r²SCAN predicts that La4Mg3Co [P4/mmm] has a states at the Fermi level of 0.76 per eV per atom.